Calculated properties

* alpha-diarsenic triselenide, Y-for-As substitution (Y_As), on the 4e site with 3 Se neighbours at a mean 2.42 Å: r²SCAN+rVV10 distance between Y and its nearest neighbor Se in the +2 charge state 2.83 angstrom, yttrium displacement from the lattice site in the +2 charge state 1.23 angstrom, distance between Y and its nearest neighbor Se in the 0 charge state 2.76 angstrom, yttrium displacement from the lattice site in the 0 charge state 0.74 angstrom